Computed values

According to DFT (PBEsol), the Mn-substituted Σ5 (310)[001] STGB (Al site) of CsCl-type RuAl (solute coverage of 3.55 nm⁻²) has a Mn impurity moment of 3.10 Bohr magnetons.

At the ωB97M-V//r2SCAN+rVV10 level, the reaction O-SiMe2(NMe2)* + OH → O-SiMe(NMe2)(OH)* + Me (ligand's substitution by a radical; following O-H* + SiMe2(NMe2)2 → O-SiMe2(NMe2)* + HNMe2; the grafted Si is bonded to one O of the surface) on hydroxylated (101) surface of α-cristobalite SiO₂, 4.9 OH nm⁻², all single silanols (1.63 nm² slab cell) (remark: not checked against measurements) shows an energy of reaction between isolated reactants and isolated products of -1.90 eV.